TiPt3SSe7 (space group Cm); LDA; theoretical HOMO-LUMO energy gap ΔE_HL 0.000 eV